Simulation summary

W(110) (bare) against a-Si3N4 terminated by NH2 at 4.3 per nm² and NH at 4.3 per nm², initial uptake of triethylaluminium with no inhibitor, P_prec = 10 Pa by transition-state theory on optB88-vdW//r2SCAN+rVV10 (no better than guessing on published processes) (remark: r2SCAN+rVV10 missed its lab check on sticking probabilities; first steps on ideal surfaces, not a film's selectivity; one patch of a glass that a learned potential made; the slab has a lower form; this approach missed its lab check on selectivity; uptake on W(110) may be too high) -> log10 of the relative uptake rate on W(110) versus Si3N4 at 150 °C 0.0, log10 of the relative uptake rate on W(110) versus Si3N4 at 250 °C 0.1, log10 of the relative uptake rate on W(110) versus Si3N4 at 350 °C 0.6